HSE06 hybrid DFT gives boron substituting for carbon with added hydrogen close to the interface of SiO2 with the (0001) and (000-1) faces of 4H-SiC (6.4 Å into the 4H-SiC from its (0001) silicon-face interface with SiO2 (interface 1)) (remark: one site in one model; the passivant doesn't stay bonded at the defect; this method missed its lab check) a transition level above valence band of 4H-SiC (0/-2) of 2.79 eV.